crystal & space group & system & method & remark & result \\
\hline
reaction Ir(C2H4)(Cp)* → Ir(Cp)* + C2H4* on Ir(211) & - & - & rev-vdW-DF2 & this method puts whole depositions too far uphill & ΔE of reaction with adsorbates at infinite separation -0.91 eV \\
zinc-blende indium monophosphide & - & point defect N$_{\mathrm{i}}$ & r²SCAN+rVV10 & this charge state isn't settled & nitrogen Bader net charge at a total defect charge of +1 -1.65 e \\
amorphous In-Ga-Zn oxide (In:Ga:Zn = 2:2:1) & - & O atom (bonded to 2 In and 1 Ga; 3.99 Å from the defect) at interstitial H (charge -1; as H on metal; nearest metals Zn at 1.6 Å, In at 2.0 Å, In at 3.3 Å, Ga at 3.4 Å and In at 3.6 Å) & r2SCAN & such values missed their lab check; a learned potential made the glass; usually not the lowest form at this charge; includes a lasting rearrangement of the glass; the sign means little, as η is near 1 & C_Q(¹⁷O) 3.83 MHz; η$_{Q}$ 0.96 \\
rutile-phase TiO$_{2}$ with 1 substitutional Si on the Ti sublattice per 8-formula-unit supercell & - & (110) layer, +2% equibiaxial strain, C2 space group, rutile aristotype axes a ≤ b & PBEsol on r²SCAN+rVV10 geometries & not checked against measurements; for one orientation of the dopants & avg. Ti Born effective charge (BEC, aa component) 5.86 e; average Ti Born charge Z* parallel to b 5.86 e; mean Z*$_{cc}$(Ti) 7.23 e; avg. Si Born effective charge (BEC, aa component) 4.54 e; average Si Born charge Z* parallel to b 4.54 e; mean Z*$_{cc}$(Si) 5.37 e \\
amorphous In-Zn oxide (In:Zn = 5:1) & - & In atom (bonded to 5 O; 2.85 Å from the defect) at interstitial H (charge +1; as a hydroxyl; nearest metals In at 2.5 Å, In at 2.7 Å, In at 2.8 Å, In at 2.8 Å and In at 2.9 Å) & r2SCAN & not checked against measurements; a learned potential made the glass; without the cell's charged background, about 0.2 eV higher per unit of positive charge; with the core hole its sign may differ & initial-state In 1s core-level binding energy shift relative to the In average in the defect-free film -0.28 eV; initial-state In 1s core-level binding energy shift relative to the same atom in the defect-free structure -0.20 eV \\
4H-carborundum & P6$_{3}$mc & F$_{\mathrm{C}}$–V$_{\mathrm{Si}}$ complex, Si_h–C_k site pair, total magnetization 1 μ_B (q = +2) and 2 μ_B (q = +1) & HSE06 & may be a broken-symmetry spin state; such energies were too low in their lab check & classical (Franck-Condon) emission energy for radiative electron capture at charge +2 2.12 eV; E$_{opt}$ (vertical), electron photoionization to the conduction band from charge +1 2.67 eV; vertical transition energy for radiative hole capture, initial charge state +1 0.47 eV; vertical optical ionization energy, hole to the valence band, initial charge state +2 1.02 eV \\
the reaction Al(CH3CH(CH2)CH3)(hfac)* → Al(hfac)* + CH3CH(CH2)CH3* on Al-terminated θ-CuAl2(001) & - & hfac: hexafluoroacetylacetonate & rev-vdW-DF2 & - & Al-C separation at the saddle point for the dissociating bond 3.19 Å; magnitude of the TS imaginary frequency with the slab atoms held fixed 11 1/cm; total net Bader charge of the adsorbed species in the TS geometry -2.21 e; zero-point energy contribution to the forward activation barrier -0.05 eV \\
isolated MgO(210) slab of 9 cation planes built from the B1 (Fm-3m) phase & - & pristine surface & LDA on r²SCAN+rVV10 geometries & not checked against measurements & surface energy per unit area (mean of both faces) 1.9 J/m^2; energy relative to the bulk rock salt (Fm-3m) phase 526.5 meV per cation; magnitude of the vacuum-level step across the film 0.00 eV \\